Simulation summary

Formula; Symmetry; System; Functional; Remark; Result
orthorhombic SiP2; Pnma; sheet, 1 layer; r2SCAN+D3(BJ); -; directionally averaged hole effective mass (harmonic mean) 1.724 m_0
V3ZrC4(11-20); R-3m, rhombohedral; 4.5 Å thick layer; HSE12s; -; calculated bandgap 0.0 eV
Ga2InAs3; C222_1, orthorhombic; Pb_In defect, 1 out of 4; PBEsol; doubtful: it relaxed to a cell whose proportions differ from the given one's by over 8%; ΔE_sub 1.2 eV
U2Co3Si; P63/mmc; (10-10) surface, 4.4 Å film; LDA; -; magnetization M 0.5 μB per atom
zinc-blende cadmium telluride; -; Ni_Cd defect, 1 out of 16; DD-RSH-CAM; -; "total spin moment per cell 2 Bohr magnetons; highest spin magnetic moment among all atomic sites 1.774 Bohr magnetons"
SnCdNa2O4; P2/m, monoclinic; N_O defect (next to 1 Cd, 3 Na and 2 Sn), 1 out of 16; r2SCAN; -; "total spin moment per cell 1 Bohr magnetons; highest spin magnetic moment among all atomic sites 0.639 Bohr magnetons"
Sn4SSe7; -; sheet; HSE06; doubtful; ionization energy 6.6 eV
Cs2MgFeC6N6; Fm-3m; B substituting for C, 1 in 12; r2SCAN; -; "total spin moment per cell 1 Bohr magnetons; highest spin magnetic moment among all atomic sites 0.847 Bohr magnetons"